Simulation summary

PBEsol+DMFT predicts that Ir9FeCr2 [P-3m1, #164] has a highest long-lived on-site d-electron moment in the paramagnetic (PM) phase of 1.633 μB, a maximum equal-time d-shell moment of 2.351 μB and a quasiparticle mass enhancement of 1.868.